Computed values

Calculations on Ti on Hf's site next to interstitial O in HfO2 [Pca21] (charge +1, spin 1/2, about C1 symmetry, nucleus: O with 1 Ti at 2.04 Å and 2 Hf at 2.04 to 2.17 Å, 2.43 Å from the atom with the most spin) with HSE06 hybrid DFT (remark: this charge is never the stable one; the electron may be partly the host's own; the sign means little, as η is near 1) yield a quadrupole coupling eQVzz/h of ¹⁷O of -1.79 MHz and a field-gradient asymmetry η of 0.90.